DFT (PBEsol) run on SiGe7N16 (R-3) finished: excess enthalpy over a mechanical mixture of Pa-3 SiN2 and Pa-3 GeN2 = 6.695 meV atom⁻¹